Calculated properties

Ni3Sn4 in C2/m
functional: PBEsol+DMFT at 600 K with a fixed double counting, paramagnetic
paramagnet's gap by DMFT: 0.0 eV
mass enhancement by DMFT: 1.20
electronic heat capacity coefficient γ by DMFT, per formula unit: 7.1 mJ/(mol K²)
largest instantaneous local moment along one axis by DMFT: 0.96 μB
paramagnet's largest lasting local moment along one axis by DMFT: 0.00 μB
experiment: band gap 0 eV (metallic, no gap)